DFT results

We ran PBE on C49 hafnium disilicide (0 0 1) in Cmcm, no. 63 (9.1 Å thick film) (remark: doubtful) and found that its mean density of states in a window of roughly ±0.2 eV centred on E_F is 0.302 states/eV per atom.
When SnPbSi4Ge6 in Cm is calculated with PBE, the ΔE_mix vs. Imm2 SnSi₂Ge₃ and Imm2 PbSi₂Ge₃ is 1.518 meV atom⁻¹.